PBEsol predicts that a (110)-oriented Zr5Se4 surface in I4/m, No. 87 (14.6 Å thick layer) has a surface energy of 0.61 J/m².
PBEsol predicts that a (100)-oriented Ba4Bi2S surface in C2/m, No. 12 (12.3 Å thick layer) has a surface energy of 0.54 J/m².